Computed values

According to r2SCAN shifted to the HSE06 gap, BaZn2Ti2O7 (Imm2, No. 44) has a real part of the refractive index for E ∥ a at 589 nm of 2.18, an index of refraction for b-polarized light (589 nm) of 2.10 and a refractive index at 589 nm for light polarized along c of 2.08. At the r²SCAN level, Er6Cu16Al7 (Fm-3m, No. 225) shows an atomic volume of 15.5 A^3/atom. According to r²SCAN, CaMgAu2Sb2 (Pm, No. 6) has an atomic volume of 24.3 A^3/atom. According to r²SCAN, MgIn3Ga (P-1) has a single-crystal elastic constant C44 of 18.4 GPa, a single-crystal elastic constant C55 of 22.5 GPa, a single-crystal elastic constant C66 of 6.3 GPa, a single-crystal elastic constant C14 of -1.2 GPa, a single-crystal elastic constant C15 of 0.7 GPa and a single-crystal elastic constant C16 of 0.2 GPa.